{"compound": "TiIrGa5", "space_group": "P4/mmm", "method": "HSE06", "bulk modulus [GPa]": 124}